DFT results

crystal	symmetry	method	absorption of a small sphere in water (400 to 700 nm) [μm²/μm³]	absorption of a small sphere in water (700 to 1350 nm) [μm²/μm³]
VMo2Al	No. 131	r2SCAN	9.5	3.4
VCoGa2	P4/mmm	r2SCAN	16	5.5
Ba2PdAu3Sb4	No. 115	r2SCAN+rVV10	18	9.1
Y2IrPd3Ge4	No. 115	r2SCAN	21	5.7
MgZrIn2	Cmmm	r2SCAN	13	5.1
CuIrTe4	No. 12	r2SCAN+rVV10	15	3.9
TiTaP	No. 62	r2SCAN	13	4.4
sodium nitride	No. 62	r2SCAN	18	6.2
ZrPt7	I4/mmm	r2SCAN	13	3.1
Sc5CoRu4	No. 123	r2SCAN	14	9.2
In6SnBi4	No. 187	r2SCAN+rVV10	7.3	1.8
Ti2Mn3Co	No. 166	r2SCAN	14	4.7
Rh2NiSn	No. 139	r2SCAN	15	4.7
LiPaAsO	No. 129	r2SCAN	9.6	7.2
MoPt2	No. 139	r2SCAN	11	2.7
Ca2IrAuC	No. 123	r2SCAN	26	5.4